Simulation summary

hybrid DFT (HSE06) run on zinc blende GaP, H-N pair (H_i–N_P), charge 0, spin 1/2, about C3v symmetry, nucleus: P with 4 Ga at 2.36 Å, 4.32 Å from the atom with the most spin, mean of 3 alike (remark: the isotropic part lacks core polarization) finished: isotropic ³¹P hyperfine coupling a = -3.39 MHz, axial ³¹P hyperfine coupling b (A∥ = a + 2b) = 0.39 MHz